Calculated properties

crystal & functional & remark & thermodynamic threshold energy at 0 K [eV] \\
\hline
electron-impact cracking of MoHCl$_4$ gas to MoCl$_4$⁺ + H + 2e⁻ & PBE0-D3(BJ)//ωB97X-D3(BJ) & not checked against measurements & 10.03 \\
dissociative electron capture by gaseous BOCl to give BO + Cl⁻ & CCSD(T)//ωB97X-D3(BJ) & not checked against measurements & 1.55 \\
gas-phase dissociative electron attachment e⁻ + ZnMe(OSiH3) → ZnMe + SiH3O⁻ & ωB97M-V//ωB97X-D3(BJ) & not checked against measurements & 1.50 \\
F atom elimination from GeFBr upon gas-phase electron capture to leave the GeBr⁻ anion & ωB97M-V//ωB97X-D3(BJ) & not checked against measurements & 4.06 \\